Simulation summary

## beta-Si3N4 (P63/m), C on Si's site next to a vacancy of N, charge 0, spin 1/2, on the N site with 3 Si at a mean 1.73 Å, about Cs symmetry, nucleus: N with 1 C at 1.46 Å and 2 Si at 1.76 to 1.78 Å, 1.46 Å from the atom with the most spin, mean of 2 alike
PBEsol on HSE06 geometries results
remark: the sign means little, as η is near 1
¹⁴N nuclear quadrupole coupling constant: -3.27 MHz